Q: What does HSE06 give for ZrPdSi3 in P2/m?
A: The volume is 16 Å³ per atom.

Task: estimate the OFR2 result for cubic Ca1 Hf1 O6 Pb2 in F-43m.
Answer: volume 14 Å³ per atom